Calculated properties

When monoclinic AuBiF₂O (#11) (no spin) is calculated with r²SCAN+rVV10, the density is 9.83 g/cm³ and the cohesive energy is 3.72 eV/atom.
When hexagonal C₃NTi₈ (#186) is calculated with r²SCAN, the density is 4.62 g/cm³, the energy above competing phases is 39 meV/atom, the cohesive energy is 6.32 eV/atom and the states at Fermi level is 0.58 per eV per atom.
We ran r²SCAN on cubic Ge₆Pt₆RuY₄ (#229) and found that its density is 11.38 g/cm³, its energy above competing phases is 12 meV/atom, its cohesive energy is 5.71 eV/atom and its states at Fermi level is 0.38 per eV per atom.
We ran r²SCAN on K3SrF5 (P-6m2) and found that its density is 2.78 g/cm³, its energy above competing phases is 137 meV/atom and its cohesive energy is 4.20 eV/atom.
We ran r²SCAN+rVV10 on Ag3GaSnO5 (P21/c) and found that its density is 7.42 g/cm³, its energy above competing phases is 37 meV/atom and its cohesive energy is 4.21 eV/atom.
We ran r²SCAN+rVV10 on CsBi2VO6 (P-1) and found that its density is 5.85 g/cm³, its energy above competing phases is 35 meV/atom and its cohesive energy is 4.74 eV/atom.
When orthorhombic In₃N₄Y (#36) is calculated with r²SCAN, the density is 6.27 g/cm³, the energy above competing phases is 72 meV/atom and the cohesive energy is 4.30 eV/atom.
When monoclinic AgBiO₂ (#11) is calculated with optB86b-vdW, the density is 8.11 g/cm³ and the energy above competing phases is 18 meV/atom.
We ran r²SCAN+rVV10 on Cu2MoO6 (Pbcn) and found that its density is 5.88 g/cm³, its energy above competing phases is 111 meV/atom and its cohesive energy is 4.69 eV/atom.
We ran r²SCAN+rVV10 on triclinic BiMg₃O₅ (#2) and found that its density is 5.94 g/cm³, its energy above competing phases is 47 meV/atom and its cohesive energy is 4.83 eV/atom.
When rhombohedral Cu₂Te (#166) is calculated with r²SCAN+rVV10, the density is 7.15 g/cm³, the cohesive energy is 3.50 eV/atom and the states at Fermi level is 0.317 per eV per atom. Experimentally, Cu2Te (hexagonal, P6/mmm) has a density of 7.27 g/cm³. Experimentally, Cu2Te (phase not stated) has a cohesive energy of 3.18 eV per atom (heats of formation).
We ran r²SCAN on orthorhombic MnPTi (#62) and found that its density is 5.73 g/cm³, its energy above competing phases is -90 meV/atom, its cohesive energy is 4.83 eV/atom and its states at Fermi level is 0.21 per eV per atom.
When Ni3AlSn (P63/mmc) is calculated with r²SCAN, the density is 7.73 g/cm³, the energy above competing phases is 180 meV/atom, the cohesive energy is 4.38 eV/atom and the states at Fermi level is 0.62 per eV per atom.
We ran r²SCAN+rVV10 on Ta4SnAs5 (Pmm2) and found that its density is 10.96 g/cm³, its energy above competing phases is 166 meV/atom, its cohesive energy is 5.61 eV/atom and its states at Fermi level is 0.34 per eV per atom.
When RePdP2 (Pnnm) is calculated with r²SCAN+rVV10, the density is 9.50 g/cm³, the energy above competing phases is 126 meV/atom, the cohesive energy is 5.23 eV/atom and the states at Fermi level is 0.26 per eV per atom.
We ran r²SCAN on orthorhombic AuF₆Y (#33) and found that its density is 5.41 g/cm³, its energy above competing phases is 4 meV/atom and its cohesive energy is 4.43 eV/atom.